According to r²SCAN, Zn at the Σ13 (320)[001] symmetric tilt grain boundary in fcc Cu (most stable site, one solute atom per 0.69 nm²) has a distance from the Zn solute to the nearest Cu atom of 2.67 Å, a Bader charge on the Zn solute atom of 0.29 e and a site volume of the Zn solute from Voronoi tessellation of 13.7 Å^3.